DFT results

| Crystal | Symmetry | Case | Theory | Remark | Result | lab value |
|---|---|---|---|---|---|---|
| Sr$_5$Mg | P-62m | - | r2SCAN | - | density of states within about 0.2 eV of the Fermi level 0.989 states/eV per atom | - |
| ZrNi$_3$Zn$_2$ | P-3m1 | (10-10) surface plane, 3.6 Å slab | MACE-MPA-0 (machine-learned potential) | - | surface energy 1.57 J/m² | - |
| TiTaMn | - | (110) slab, roughly 11 Å in thickness, outermost Mn sites occupied by Hf | PBEsol | - | mean distance to the nearest neighbour 2.588 Å; height between the outermost atoms 9.620 Å; distance from a replaced site to the nearest atom of the rest of the film 2.723 Å | - |
| Pt$_4$GaSi | P4/mmm | neutral silicon-on-platinum antisite defect (Si$_\text{Pt}$), supercell size: 24 atoms | HISS | - | density of states within about 0.4 eV of the Fermi level 0.255 states/eV per atom | - |
| Sc$_2$AuAl$_3$ | R-3m | silver-on-gold substitution (Ag$_\text{Au}$), 1-in-8 replacement | HSE06 | - | density of states within about 0.4 eV of the Fermi level 0.547 states/eV per atom | - |
| SrHOBr | C2/m | (010) surface plane, 4.2 Å slab | HSE06 | - | computed smallest direct gap 5.630 eV | - |
| AuCuSn$_2$ | R-3 | (11-20) surface plane, 11.0 Å slab | PET-MAD-S 1.6 (machine-learned potential) | - | surface energy 0.79 J/m² | - |
| Cr4N | Fdd2 | (110) surface, 9.4 Å film | HSE06 | - | work function 3.72 eV | - |
| vanadium oxydibromide (VOBr$_2$) | Immm | - | rVV10 | - | density of states within about 0.2 eV of the Fermi level 0.364 states/eV per atom; mean Fermi velocity 1.105 10⁵ m/s; spin polarisation near the Fermi level 99.99 %; largest spin moment on one atom 0.855 μB | - |
| SnI$_2$O$_6$F$_2$ | - | atomically thin sheet | HISS | - | electron affinity 2.75 eV | - |
| TaTi3Si2Ge2 | Pmm2 | Mo substituting for Ta, 1 in 4 | PET-OMAD-S (machine-learned potential) | - | substitution energy 0.34 eV | - |
| Ti$_2$RhC | R-3m | (11-20) surface plane, 5.9 Å slab | SevenNet-0 (machine-learned potential) | - | surface energy 2.35 J/m² | - |
| ScAgZn$_2$ | Fm-3m | lanthanum-on-scandium substitution (La$_\text{Sc}$), 1-in-8 replacement | HSE06 | - | density of states within about 0.4 eV of the Fermi level 0.328 states/eV per atom | - |
| Ba$_2$SrPd | Immm | (010) surface plane, 9.1 Å slab | SG4 | - | work function 2.23 eV | - |
| NiAgCu$_2$ | R3m | - | MACE-MPA-0 (machine-learned potential) | - | shear modulus (Hill average) 44.79 GPa; Young's modulus (Hill average) 120.0 GPa; elastic constant C11 210.2 GPa; elastic constant C12 100.4 GPa; elastic constant C13 75.13 GPa; elastic constant C33 204.9 GPa | - |
| NbTe$_3$ | - | tantalum-on-niobium substitution (Ta$_\text{Nb}$) in a sheet, 1-in-8 replacement | r2SCAN | - | substitution energy 0.38 eV | - |
| AlB2-type CrB2 | P6/mmm | Sn substituting for Cr, 1 in 8 | PBEsol+SOC | - | density of states within about 0.4 eV of the Fermi level 0.576 states/eV per atom; net spin moment of the cell 11.39 μB; largest spin moment on one atom 1.856 μB; largest orbital moment on one atom, in size 0.023 μB | - |
| Ba$_4$NiSbO$_8$ | Cmmm | neutral vacant oxygen site (Va$_\text{O}$) (next to 1 Sb), supercell size: 28 atoms | HSE06 | doubtful: the moment doesn't fit the electron count, so bands are partly filled on this k-mesh | computed widest gap near the Fermi level 1.624 eV; computed gap between filled and empty levels 0.000 eV; net spin moment of the cell 3.5 μB; largest spin moment on one atom 1.611 μB | - |
| Sr$_6$TiO$_8$ | Fm-3m | - | HSE06 | - | volume 16.8 Å³ per atom | - |
| H2Cd2O3 | - | neutral O vacancy (6-fold site) in a sheet, 28-atom cell, from the pure elements | HSE06 | doubtful: it includes the strain energy of another functional's geometry | formation energy 3.21 eV | - |
| Al2SiO5 | Pnnm | Pb substituting for Al (5-fold site), 1 in 8 | PBEsol | doubtful: the moment doesn't fit the electron count, so bands are partly filled on this k-mesh | computed widest gap near the Fermi level 2.403 eV; computed gap between filled and empty levels 0.000 eV | undoped Al2SiO5 (andalusite, Pnnm): band gap 9.2 eV (300 K, normal-incidence specular reflectance) |
| ordered CdS$_{0.8}$Se$_{0.2}$ | I-4 | (100) surface plane, 4.6 Å slab | r2SCAN | - | ionization potential 6.28 eV | - |
| Ti4Tl3InSn4 | Cm | - | PBEsol | - | computed band gap 0.00 eV | - |
| K$_2$ScSbTe$_4$ | P2/m | - | r2SCAN | - | mean electron effective mass 0.24 electron masses | - |
| IrRh8 | I4/mmm | - | PBEsol | - | elastic constant C33 492.1 GPa; elastic constant C44 220.2 GPa; Poisson's ratio (Hill average) 0.250; longitudinal speed of sound in a polycrystal 6.313 km/s; transverse speed of sound in a polycrystal 3.643 km/s; elastic Debye temperature 504.9 K | - |
| HfAt$_4$ | P-1 | neutral vacant astatine site (Va$_\text{At}$) (2-fold site), supercell of 30 atoms, under hafnium-rich conditions | HSE06+D3(BJ) | doubtful: it includes the strain energy of another functional's geometry | formation energy 2.00 eV | - |
| SnBi3AsS7 | Cm | - | PBEsol | doubtful: the cell and its end members may not have kept one structure | energy of mixing from SnBi4S7 and SnAs4S7 in the Cm structure 9.296 meV/atom | - |
| La$_5$Ru$_2$Ga | Fmmm | calcium-on-lanthanum substitution (Ca$_\text{La}$) (site 1 of 3), 1-in-20 replacement | PBEsol | - | lattice constant a 11.03 Å; lattice constant b 11.04 Å; lattice constant c 13.75 Å; mean distance from the doped site to its 4 nearest neighbours 3.107 Å; change in volume per atom 0.020 % | - |
| CuAu$_5$Sn$_4$ | - | (110) slab, ~12 Å thick | r2SCAN | doubtful | density of states within about 0.2 eV of the Fermi level 0.339 states/eV per atom | - |
| ordered Ga$_{0.5}$Al$_{0.25}$In$_{0.25}$Te$_{0.25}$Se$_{0.25}$S$_{0.5}$ | Cm | - | PET-OMat-S+D3(BJ) (machine-learned potential) | - | volume 25.4 Å³ per atom | - |
| Ba$_5$Bi$_2$O$_2$ | P4/mmm | selenium-on-bismuth substitution (Se$_\text{Bi}$) (12-fold site), 1-in-8 replacement | vdW-DF-C09 | doubtful | net spin moment of the cell 0.003 μB; largest spin moment on one atom 0.000 μB | - |
| Ag₂CuSnSe₄ | I-42m, No. 121 | (100) slab, 11.4 Å film | PBEsol | - | density of states within about 0.2 eV of the Fermi level 0.413 states/eV per atom | - |